Calculated properties

monoclinic UVMoO6 [Cm] was studied in r2SCAN, where its maximum site-projected spin moment equals 1.677 μ_B. tetragonal Al2CS [I-42d] was studied in WC, where its electron effective mass m* equals 0.32 mₑ. Within SevenNet-l3i5 (machine-learned potential), a neutral O-site vacancy (site 1 of 3) in monoclinic Sr2LaTaO6 [P21/c] (40 atoms per supercell, pure elements as reference) is found to have an E_f of 6.8 eV. rhombohedral Sc6AlN7 [R-3m] was studied in optB86b-vdW (remark: doubtful: it includes the strain energy of another functional's geometry), where its formation enthalpy equals -2.0 eV atom⁻¹. Within HISS, the (110) surface of WNi2 [Immm] (8.5 Å film) is found to have a D(E) averaged from about 0.2 eV below to about 0.2 eV above EF of 0.395 states/eV per atom. Within r²SCAN+D3(BJ), monoclinic AlGa3Ge4Se4 [Pm] is found to have a theoretical density of 4.840 g/cm3, an average nearest-neighbor distance ⟨dNN⟩ of 2.429 Å, an a-axis length of 6.685 Å, a b lattice parameter of 3.865 Å, a c-axis lattice parameter of 11.41 Å and an angle β between the conventional lattice vectors a and c of 101.2 degrees. Within HSE12s+SOC, tetragonal Ir2InGa (110) [P4/mmm] (10.5 Å thick) is found to have a calculated bandgap energy of 0.0 eV. Within HSE06, tetragonal WRu3 (100) [I4/mmm] (7.6 Å thick) (remark: doubtful: it includes the strain energy of another functional's geometry) is found to have a surface energy γ of 3.4 J/m2. A neutral C-site vacancy in tetragonal TaC [I4/mmm] (biaxially strained by -1.6% in the (001) plane, supercell of 32 atoms, carbon-rich) was studied in r²SCAN+rVV10 (remark: doubtful: it includes the strain energy of another functional's geometry), where its E_f equals 0.6 eV. A Co-for-Ta substitution in α-Ta2C (1 out of 18) was studied in HSE06 (remark: doubtful: it includes the strain energy of another functional's geometry), where its substitutional energy equals 3.5 eV. tetragonal PdTl2 (101) [I4/mcm] (10.9 Å thick) was studied in HSE06, where its work function φ equals 3.9 eV. rhombohedral K4HfTi3S8 [R-3m] was studied in MS0, where its D(E) averaged from about 0.4 eV below to about 0.4 eV above EF equals 0.587 states/eV per atom. The (110) facet of lautite (CuAsS) [Pnma] (7.1 Å thick) was studied in PBEsol, where its calculated bandgap energy equals 0.0 eV. triclinic CdZn3S3Se [P1] was studied in HSE06, where its calculated bandgap energy equals 2.6 eV. Within HSE06, the (10-10) surface of WCo5 [P-62m] (11.3 Å film) (remark: doubtful: it includes the strain energy of another functional's geometry) is found to have a surface energy γ of 1.6 J/m2. Within MS-PBEl, Ti6Ru5Ir [Immm] (remark: doubtful: it includes the strain energy of another functional's geometry) is found to have a formation enthalpy of -0.9 eV atom⁻¹. Within r2SCAN, a neutral C-site vacancy in monoclinic Hf4CN3 [C2/m] (calculated in a cell of 48 atoms) is found to have a D(E) averaged from about 0.4 eV below to about 0.4 eV above EF of 0.272 states/eV per atom. Within r²SCAN+rVV10, Te substituting for P (next to 1 Al and 3 In) in InAl3P2As2 [P3m1] (1 in 18) is found to have a substitutional energy of 1.6 eV. Within HSE06, the (001) surface of Hf2CoAu [P21/m] (12.2 Å film) is found to have a work function φ of 3.1 eV. cubic MgRuCoSi [F-43m] was studied in PBEsol, where its frequency of the lowest Γ-point optical mode (negative values denote imaginary frequencies) equals 212.4 cm⁻¹. Within PBEsol, the (001) surface of TiVO4 [Pmma] (9.4 Å film) is found to have a work function φ of 4.7 eV. Within HSEsol, orthorhombic Ca2Zn3 (100) [Immm] (6.6 Å thick) is found to have a D(E) averaged from about 0.2 eV below to about 0.2 eV above EF of 0.500 states/eV per atom. Within WC, orthorhombic Li2Sr2AsP [Pmc21] is found to have an electron effective mass m* of 0.46 mₑ. The (11-20) surface of SrCa3Cu4 [P3m1] (8.3 Å film) was studied in r2SCAN, where its average nearest-neighbor distance ⟨dNN⟩ equals 2.681 Å, its distance between the top and bottom atomic planes of the slab equals 6.488 Å and its min. internuclear distance equals 2.354 Å. Within r²SCAN+rVV10, a 2D sheet of orthorhombic WReS4 [Pmmn] (2-layer slab) is found to have a D(E) averaged from about 0.2 eV below to about 0.2 eV above EF of 0.449 states/eV per atom. Within MACE-MPA-0 (machine-learned potential), triclinic LiCdInTeSe2 [P1] is found to have a modulus of rigidity (Hill average) of 13.71 GPa, a Hill Young's modulus EH of 35.58 GPa, a frequency of the highest optical mode at Γ in the computed cell of 353.2 cm⁻¹, an excess enthalpy over a mechanical mixture of Cm LiCdInSe3 and Cm LiCdInTe3 of 0.531 meV per atom, a Poisson's ratio (Voigt–Reuss–Hill average) of 0.298 and a speed of sound (longitudinal, polycrystalline) of 3.149 km/s. A Cl-for-Se substitution (next to 1 Ge and 1 Sb) in triclinic GeSb3Se6 [P1] (1 out of 18) was studied in LDA (remark: doubtful: the cells may differ in a second way, such as a distortion that only some of them made, so their differences needn't come from the stated change), where its D(E) averaged from about 0.4 eV below to about 0.4 eV above EF equals 0.445 states/eV per atom. Within PBEsol, a Sn-for-Ga substitution (14-fold site) in tetragonal CrCo4Ga3 [P4/mmm] (8.33% Sn doping) is found to have an a-axis length of 2.853 Å, a c-axis lattice parameter of 11.40 Å, an average bond length at the dopant site (14 nearest neighbors) of 2.687 Å and a lattice volume change on a per-atom basis of 1.851 %. trigonal K6O2Se (11-20) [P-31m] (3.4 Å thick) was studied in HISS+SOC, where its ionization potential equals 3.0 eV. A Co-for-Cu substitution in stannite Cu2CdSnS4 [I-42m] (1 out of 8) was studied in SevenNet-0 (machine-learned potential), where its substitutional energy equals 0.5 eV. A (110) surface slab of MnFe2Ge (about 8 Å thick, with ruthenium in place of the outermost iron) was studied in PBEsol+DMFT, where its largest screened d-shell local moment in the paramagnetic phase equals 1.902 μ_B and its max. d-shell μ_inst equals 2.679 μ_B. orthorhombic Ta6W5Mo (010) [Immm] (6.8 Å thick) was studied in HISS, where its calculated bandgap energy equals 0.0 eV.